DFT results

Task: estimate the PET-MAD-S 1.6 (machine-learned potential) result for a CaBi2(001) slab (Cmcm) (9.0-Å-thick slab).
Answer: surface energy 0.50 J/m^2

Task: estimate the PBEsol result for a TiVO4(100) slab (Cmmm) (9.7-Å-thick slab).
Answer: DOS near EF (about ±0.2 eV) 0.347 states/eV per atom, DOS spin polarization near EF 91.70 % and largest atomic spin magnetic moment 0.974 Bohr magnetons

Q: What does PBEsol give for a wurtzite indium(III) nitride(10-10) slab (12.3-Å-thick slab)?
A: The E_vac − E_CBM is 4.98 eV.
As measured, InN (P63mc) has an electron affinity of 5.8 eV (approximate).

Q: What does PBEsol give for the (010) surface of W4Mo (Fmmm) (4.5 Å film)?
A: The mean distance to the closest neighbouring atom is 2.572 Å, the distance between the top and bottom atomic planes of the slab is 2.086 Å and the shortest interatomic distance is 2.515 Å.

Task: estimate the PBE+D3(BJ) result for the (001) surface of SnGeO4 (P-421m) (18.3 Å film) (remark: doubtful: it includes the strain energy of another functional's geometry).
Answer: surface energy 2.40 J/m^2

Task: estimate the PET-OMat-S (machine-learned potential) result for Fe4Mn3Pt (P4/mmm).
Answer: Voigt–Reuss–Hill shear modulus 53.49 GPa, polycrystalline Young's modulus (Hill) 142.6 GPa, single-crystal elastic constant C11 154.7 GPa, single-crystal elastic constant C12 132.5 GPa, single-crystal elastic constant C13 134.3 GPa and single-crystal elastic constant C33 173.6 GPa

Q: What does PBE give for a FeB-type titanium monoboride(010) slab (9.1-Å-thick slab)?
A: The DOS near EF (about ±0.2 eV) is 0.618 states/eV per atom.

Task: estimate the rSCAN result for a sheet of TaTe2 (P63/mmc) (1 layer).
Answer: workfunction 5.01 eV

Task: estimate the PET-OMat-S (machine-learned potential) result for Ti4Fe3Co (Im-3m).
Answer: mean atomic volume 13.0 Å³ per atom

Q: What does PBEsol give for TaNb5S4O4 (Pm)?
A: The formation energy is -1.65 eV atom⁻¹.

Q: What does PBEsol give for a marcasite iron ditelluride(001) slab (9.6-Å-thick slab) (remark: doubtful)?
A: The workfunction is 4.81 eV.

Q: What does PBEsol give for a MgNiTe4(001) slab (P2_1/c) (10.0-Å-thick slab)?
A: The workfunction is 4.57 eV.